Formula & System & Method & Remark & Quadrupole coupling eQVzz/h of ⁶⁹Ga [MHz] & Net spin on the atom (in its Voronoi cell) [electrons] \\
\hline
monoclinic Ga$_{2}$O$_{3}$ & defect pair of a Li interstitial and Be replacing Ga, charge +1, spin 1/2, on the Ga site with 4 O at a mean 1.84 Å, about Cs symmetry, nucleus: Ga with 6 O at 1.91 to 2.08 Å, 2.08 Å from the atom with the most spin, mean of 2 alike & PBEsol on HSE06 geometries & - & -10.6 & -0.004 \\
GaN & Pt interstitial, charge +3, spin 1/2, about C1 symmetry, nucleus: Ga with 4 N at 1.82 to 2.09 Å and 1 Pt at 2.40 Å, 2.4 Å from the atom with the most spin & r²SCAN on HSE06 geometries & this charge is never the stable one & -59.2 & -0.003 \\